Simulation summary

## Pt3NiTe8 (R-3m, no. 166), constrained to the Pt3NiSe8 lattice
HSE06+D3(BJ) results
computed E_g: 0.00 eV

## PbHg2ZnTe4 (R3m, no. 160)
HSE06 results
computed E_g: 0.84 eV